L21 SnRh₂Mn | revPBE (remark: doubtful: it includes the strain energy of another functional's geometry) | formation energy -0.4 eV per atom